Simulation summary

When C in an interstitial position (C_i) in quartz (SiO2) (space group P3221) (charge +1, spin 1/2, about C1 symmetry, nucleus: O with 1 C at 1.17 Å, part of the defect and with the most spin) is calculated with r2SCAN on HSE06 geometries (remark: a lower, rearranged state exists), the oxygen-17 quadrupole coupling constant (QCC) is -4.18 MHz and the atomic spin population (Voronoi partitioning) is 0.443 electrons.
When N in an interstitial position (N_i) in α-Al2O3 (space group R-3c) (charge +2, spin 1/2, about C1 symmetry, nucleus: O with 1 N at 1.33 Å and 3 Al at 1.90 to 2.13 Å, 1.33 Å from the atom with the most spin) is calculated with r2SCAN on HSE06 geometries (remark: a lower, rearranged state exists), the oxygen-17 quadrupole coupling constant (QCC) is -11.2 MHz and the atomic spin population (Voronoi partitioning) is 0.099 electrons.